intermetallic TaTi3V6W2 (No. 166), R-3m atomic arrangement with 38% mixed pairs
functional: HSE06 hybrid DFT
remark: doubtful: it includes the strain energy of another functional's geometry
formation energy: 0.00 eV/atom